thermal ALD of MoSi2 on Mo/Si-terminated tetragonal MoSi2(110) from Mo((CH3)3CN)2(N(CH3)2)2, then SiH3N(CH3)2, doses: 10 Pa for 2 s then 100 Pa for 10 s, with 5 s purges by a mean-field microkinetic model on r2SCAN+rVV10//rev-vdW-DF2 (worse than guessing on published processes) (remark: this model missed its lab check; growth from the precursor alone may be false; the model has no sink for the precursor's carbon, so any that stays limits growth; saturation is unsure, as dense layers rebuild the surface; no growth of MoSi2, with solid Si3N4 favoured; that may be false, as this functional puts deposition too far uphill; not yet steady) → net per-cycle Mo growth at 300 °C 0.013 atoms/nm², net per-cycle Si growth at 300 °C 0.026 atoms/nm²